Simulation summary

Formula  Symmetry  System  Theory  Remark  Result
aqueous cleavage of the Si-O bond of Si(CH3)-O at a corner of the cage Si4O6, whose other corners bear H (a cluster model of a low-k organosilicate) by HF2⁻  -  3 additional explicit water molecules, 1 M etchant, associative mechanism  PBE0-D3(BJ)/SMD//B3LYP-D4  this method missed its lab check; the change with temperature is unreliable  log10 of the per-bond transition state theory rate in s⁻¹ at 80 °C in 1 M etchant 3.4
the gas-phase dissociation CH2CHO → CH2=C=O + H  -  parent molecule: vinoxy radical  B2GP-PLYP-D3(BJ)//ωB97X-D3(BJ)  not checked against measurements  D_0 1.41 eV
interstitial H in amorphous In-Ga-Sn-Zn oxide (In:Ga:Sn:Zn = 2:1:1:2)  -  Zn–H–Zn bridge in charge state -1, bonds of 1.57 and 1.73 Å, min. H···O separation 2.30 Å  DFT (r2SCAN)  a learned potential made the glass; this method's wavenumbers just missed their lab check  highest hydrogen mode frequency, harmonic 1932 cm-1; Bader atomic charge of H -0.45 e
Hf0.5Zr0.5O2 (polar orthorhombic, Pca2_1) co-doped with Y on 3.12% and Sc on 3.12% of cation sites, with charge-compensating vacancies on 1.56% of the O sublattice  -  cell and ions relaxed to zero stress, single Hf15Zr15YScO63 SQS cell  r²SCAN+rVV10  -  mean static k value at fixed strain 22.6; static k value along the long a-axis at fixed strain 19.8; b-axis static k value at fixed strain 23.9; static dielectric constant along the polar c axis at fixed strain 24.2
amorphous In-Ga-Zn oxide (In:Ga:Zn = 10:1:1)  -  O atom (neighbours In at 2.07 Å (which has 5 O), In at 2.12 Å (5 O), In at 2.16 Å (5 O); 2.6 Å from the defect) at an O vacancy (charge +2; the missing O was bonded to 3 In and 1 Zn; nearest metals Zn at 2.3 Å, In at 2.3 Å, In at 2.4 Å, In at 2.7 Å and Zn at 3.1 Å)  LAK ΔSCF on r²SCAN geometries  not checked against measurements; a learned potential made the glass; without the cell's charged background, about 0.2 eV higher per unit of positive charge  O 1s binding energy relative to the average for oxygen in the defect-free film 0.38 eV
aqueous-phase Si-C bond scission by acidic hydrolysis (H3O⁺) in the Si(CH2SiH3)2(OH)-CH2SiH3 cluster model of SiC or SiCO  -  3 additional explicit water molecules, 1 M etchant, dissociative pathway  ωB97M-V/SMD//B3LYP-D4  this method missed its lab check; probably too high, as the hydronium must stay beside the bond  maximum Gibbs energy rise from the reactants or any minimum to a later transition state at 25 °C 156.3 kJ/mol; log10 of the per-bond transition state theory rate in s⁻¹ at 25 °C in 1 M etchant -14.6; per-bond log_10(k_TST/L mol⁻¹ s⁻¹) at 25 °C in the dilute limit -14.6
reaction Al(dmap)I2* → AlI2* + dmap* on Al-terminated θ-CuAl2(001)  -  dmap: 1-dimethylamino-2-propoxide  optB88-vdW//rev-vdW-DF2  this method puts whole depositions too far uphill  reaction energy for separately adsorbed reactants and products 0.12 eV
rhodium monosilicide  P213, cubic  randomly distributed Si vacancies, 6.2 defects per 100 lattice sites, i.e. 12% of the Si sublattice  DFT-PBEsol  -  mass density 8.46 g/cc; ΔV/V0 vs. the defect-free crystal with equal site count (uncertainty ≥ 0.5 percentage points) -2.0 %